{"compound": "Fe3Ge", "space_group": "P63/mmc", "system": "(0001) surface, 4.0 Å film", "method": "DFT-LDA", "magnetic moment [μB/atom]": 1.33}
{"compound": "ZnO", "system": "(110)-oriented film, about 10 Å thick, with Ni for the outermost Zn", "method": "PBE+U", "magnetic moment [μB/atom]": 0.33}
{"compound": "FeCoNi (100) surface", "space_group": "I4mm", "system": "6.1 Å film", "method": "DFT-LDA", "magnetic moment [μB/atom]": 1.70}
{"compound": "KMnP", "space_group": "P4/nmm", "method": "DFT (PBE)", "remark": "not the ground state", "magnetic moment [μB/atom]": 0.55}
{"compound": "Ni3Fe", "system": "(111)-oriented film, about 8 Å thick", "method": "DFT (PBE)", "magnetic moment [μB/atom]": 1.19}
{"compound": "Mn3As2 (010) surface", "space_group": "C2/m", "system": "3.5 Å film", "method": "r2SCAN meta-GGA", "magnetic moment [μB/atom]": 1.97}
{"compound": "L12 TiCo3", "space_group": "Pm-3m", "system": "(111) surface, 6.1 Å film", "method": "DFT (PBEsol)", "magnetic moment [μB/atom]": 0.74}
{"compound": "B2 FeRh", "space_group": "Pm-3m", "system": "(110) surface, 6.4 Å film", "method": "DFT (PBE)", "magnetic moment [μB/atom]": 2.13}
{"compound": "ilmenite (TiFeO3)", "method": "PBE+U", "magnetic moment [μB/atom]": 0.80}
{"compound": "rutile VO2", "space_group": "P42/mnm", "system": "(001) surface, 4.2 Å film", "method": "AM05", "magnetic moment [μB/atom]": 0.11}
{"compound": "FeCo2", "system": "(0001)-oriented film, about 12 Å thick ({111} on the underlying cubic axes), with Pt for the outermost Co", "method": "PW91", "remark": "doubtful", "magnetic moment [μB/atom]": 1.54}
{"compound": "MnCoF4", "system": "(100)-oriented film, about 10 Å thick ({110} on the underlying tetragonal axes)", "method": "DFT (PBEsol)", "remark": "not the ground state", "magnetic moment [μB/atom]": 1.29}
{"compound": "Ru4Co3", "space_group": "R-3m", "system": "(11-20) surface, 5.2 Å film", "method": "r2SCAN meta-GGA", "magnetic moment [μB/atom]": 0.89}
{"compound": "Al2MnCu", "space_group": "P4/mmm", "system": "(110) surface, 4.0 Å film", "method": "DFT (PBEsol)", "magnetic moment [μB/atom]": 0.78}
{"compound": "α-Fe (110) surface", "system": "13.8 Å film", "method": "DFT (PBE)", "magnetic moment [μB/atom]": 2.31}
{"compound": "Cu2Sb-type MnAlGe", "space_group": "P4/nmm", "system": "(100) surface, 9.6 Å film", "method": "DFT (PBEsol)", "magnetic moment [μB/atom]": 0.75}
{"compound": "Fe6AlAsN2", "space_group": "I-42m", "method": "DFT (PBE)", "magnetic moment [μB/atom]": 0.45}
{"compound": "Hf2TiCo3Ge2Si", "space_group": "Pm", "method": "RPBE", "remark": "doubtful", "magnetic moment [μB/atom]": 0.08}
{"compound": "MnNbO4 (100) surface", "space_group": "I-4m2", "system": "7.9 Å film", "method": "DFT (PBE)", "magnetic moment [μB/atom]": 0.67}
{"compound": "4H-SrMnO3", "method": "r2SCANh", "remark": "not the ground state", "magnetic moment [μB/atom]": 0.60}
{"compound": "Pt2Ni", "space_group": "P-3m1", "method": "DFT-LDA", "magnetic moment [μB/atom]": 0.39}
{"compound": "Co2Ni3Cu", "space_group": "Cm", "method": "rSCAN", "magnetic moment [μB/atom]": 0.95}
{"compound": "RuFe2Ni (110) surface", "space_group": "P4/mmm", "system": "4.2 Å film", "method": "DFT (PBE)", "remark": "doubtful", "magnetic moment [μB/atom]": 1.88}
{"compound": "Pd2Ni3 (110) surface", "space_group": "I4/mmm", "system": "5.7 Å film", "method": "DFT (PBE)", "magnetic moment [μB/atom]": 0.57}
{"compound": "MnNiTe2 (10-10) surface", "space_group": "P-3m1", "system": "3.5 Å film", "method": "WC", "magnetic moment [μB/atom]": 0.98}
{"compound": "MoNiSi (110) surface", "space_group": "F-43m", "system": "9.8 Å film", "method": "DFT (PBEsol)", "magnetic moment [μB/atom]": 0.25}
{"compound": "L10 CoNi (110) surface", "system": "10.3 Å film", "method": "DFT (PBEsol)", "magnetic moment [μB/atom]": 1.21}
{"compound": "Ni", "space_group": "Fm-3m", "method": "DFT-LDA", "magnetic moment [μB/atom]": 0.64, "measured": "saturation moment per atom = 0.6 μB (fcc)"}
{"compound": "WTi3O8", "space_group": "C222", "method": "revPBE", "magnetic moment [μB/atom]": 0.10}
{"compound": "CoCuAl", "space_group": "F-43m", "method": "DFT (PBEsol)", "magnetic moment [μB/atom]": 0.20}
{"compound": "FeMn", "space_group": "Pm-3m", "method": "r2SCAN meta-GGA", "magnetic moment [μB/atom]": 3.17}
{"compound": "MnFePtNi", "space_group": "P4mm", "method": "DFT (PBE)", "magnetic moment [μB/atom]": 1.88}